| formula | case | method | remark | result |
|---|---|---|---|---|
| bare zinc-blende ZnS(110) | surface Zn atom (bonded to 3 S, and to Cl and Hf of the adsorbate; 0.5 Å below the adsorbate-free surface's top heavy atom) beside intact adsorbed HfCl4, coverage 0.82 per nm² | PBEsol ΔSCF on r²SCAN+rVV10 geometries | its lab check passed, but had no case like this | ΔEB(Zn 2p3/2) relative to the substrate line 0.21 eV |
| hydroxylated (0001) slab of wurtzite ZnO (bridging OH: 5.6 nm⁻²) | surface Zn atom (bonded to 4 O, and to O of the adsorbate; 1.1 Å below the adsorbate-free surface's top heavy atom; one of 4 alike) beside reacted HCOOH (split into OH (on Zn) and CHO (on O and Zn)), at a coverage of 0.92/nm² | PBEsol ΔSCF on r²SCAN+rVV10 geometries | the slab has an unscreened polarization field; the slab's own field lowers the top's lines by roughly 0.2 eV against the substrate's; other products may be lower | ΔEB(Zn 2p3/2) relative to the substrate line 0.07 eV |
| adsorbate-free β-Si3N4(10-10) | Zn atom (bonded to 2 C, and to 2 N of the surface) of intact adsorbed ZnEt2, at a coverage of 0.76/nm² | HSE06 ΔSCF on r²SCAN+rVV10 geometries | not checked against measurements; at best metastable, as a reacted form is lower | Zn 2p3/2 BE shift referenced to Zn bonded to 2 C in the free diethylzinc molecule -2.78 eV |
| distorted, bare (100) slab of cubic TaN | Zn atom (bonded to 2 C, and to N and 2 Ta of the surface) of intact adsorbed ZnEt2, at a coverage of 0.65/nm² | r²SCAN ΔSCF on r²SCAN+rVV10 geometries | not checked against measurements; the thin slab distorts; the surface is metastable, as it has a lower form; the slab is probably too thin, so it may be 0.4 eV off | work-function-corrected Zn 2p3/2 core-level shift relative to Zn bonded to 2 C in gaseous ZnEt2 (adsorbate-free surface Φ added) -2.69 eV; initial-state part of the Zn 2p3/2 shift (relative to Zn bonded to 2 C in gaseous ZnEt2, after adding the adsorbate-free surface's work function) 0.10 eV; final-state (screening) part of the Zn 2p3/2 shift (relative to Zn bonded to 2 C in gaseous ZnEt2, after adding the adsorbate-free surface's work function) -2.79 eV |
| OH-terminated amorphous InGaZnO4 (6.9 OH nm⁻²) | surface Zn atom (bonded to 3 O, and to O of the adsorbate; 0.8 Å below the adsorbate-free surface's top heavy atom) beside the adsorbed product of the step O-Sn(OMe)3* + H2O → O-Sn(OH)(OMe)2* + MeOH (earlier: Sn(OMe)4 monomer binds at O-H and loses OMe as MeOH), at a coverage of 0.86/nm² | r²SCAN ΔSCF on r²SCAN+rVV10 geometries | its lab check passed, but had no case like this; one small patch, and a learned potential made the glass; the surface is metastable, as it has a lower form; the product may have lower forms | ΔEB(Zn 2p3/2) relative to the substrate line 0.55 eV; Zn 2p3/2 initial-state shift vs. the substrate line 0.32 eV; final-state (screening) contribution to the Zn 2p3/2 binding energy shift from the substrate line 0.23 eV |